Calculated properties

When an In atom (bonded to 5 O; to 6 O without the defect; 2.31 Å from the defect) at an O vacancy (charge +2; the missing O was bonded to 2 In, 1 Ga and 1 Zn; nearest metals Zn at 1.9 Å, Ga at 2.0 Å, In at 2.3 Å, In at 3.1 Å and In at 3.6 Å) in low-density amorphous InGaZnO4 (5.24 g/cm³) is calculated with r²SCAN (remark: such values missed their lab check, which had only other elements; a learned potential made the glass; includes a lasting rearrangement of the glass), the ¹¹⁵In C_Q is 285 MHz and the ηQ is 0.82.